| Formula | Symmetry | System | Method | Result |
|---|---|---|---|---|
| Y3LaO6 | R3, No. 146 | -1.2% biaxial strain in the (0001) plane | PET-OMat-S (machine-learned potential) | strain energy per atom 3.569 meV atom⁻¹; average of the two in-plane principal stresses (tension taken as positive) -2.970 GPa |
| monoclinic ZrO2 | - | +1% uniaxial strain along [001] | rigid-ion Morse (force field) | strain energy per atom 0.575 meV atom⁻¹; uniaxial stress (+ tensile, − compressive) 1.458 GPa |
| CuAg3Co2 | P2/m, No. 10 | +1.5% shear strain between [100] and [010] | EAM (force field) | strain energy per atom 0.558 meV atom⁻¹; shearing stress 0.818 GPa |
| InV2C | P6_3/mmc, No. 194 | +1.5% biaxial strain in the (0001) plane | SevenNet-l3i5 (machine-learned potential) | strain energy per atom 4.306 meV atom⁻¹; average of the two in-plane principal stresses (tension taken as positive) 3.356 GPa |
| ordered In0.25Ga0.75P | R3m, No. 160 | +2.4% biaxial strain in the (11-20) plane, other dimensions held | GFN1-xTB (tight binding) | strain energy per atom 13.44 meV atom⁻¹; average of the two in-plane principal stresses (tension taken as positive) 3.672 GPa |
| cubic HgCsCl3 | - | +1.5% uniaxial strain along [110], other dimensions held | PBEsol+D3 | strain energy per atom 1.222 meV atom⁻¹; uniaxial stress (+ tensile, − compressive) 0.871 GPa |
| HfZrTi2O8 | I-4 | -1.2% biaxial strain in the (001) plane | MACE-MPA-0 (machine-learned potential) | strain energy per atom 4.297 meV atom⁻¹; average of the two in-plane principal stresses (tension taken as positive) -5.275 GPa |
| SnNiAg2 | Pm, No. 6 | +3.6% biaxial strain in the (001) plane | SevenNet-0 (machine-learned potential) | strain energy per atom 8.462 meV atom⁻¹; average of the two in-plane principal stresses (tension taken as positive) 2.032 GPa |
| CdHgS2 | Pmm2 | -2% biaxial strain in the (100) plane | Stillinger-Weber (force field) | strain energy per atom 7.705 meV atom⁻¹; average of the two in-plane principal stresses (tension taken as positive) -2.511 GPa |
| Ru3Rh | Pm-3m | +3% biaxial strain in the (110) plane | PET-MAD-S 1.6 (machine-learned potential) | strain energy per atom 40.23 meV atom⁻¹; average of the two in-plane principal stresses (tension taken as positive) 15.04 GPa |
| Pt2Ir | Immm, No. 71 | +2% biaxial strain in the (001) plane | PET-OMAD-S (machine-learned potential) | strain energy per atom 17.37 meV atom⁻¹; average of the two in-plane principal stresses (tension taken as positive) 9.526 GPa |
| CoFe3B2 | Fmm2, No. 42 | -1.6% biaxial strain in the (010) plane | PET-OMat-S (machine-learned potential) | strain energy per atom 6.415 meV atom⁻¹; average of the two in-plane principal stresses (tension taken as positive) -7.251 GPa |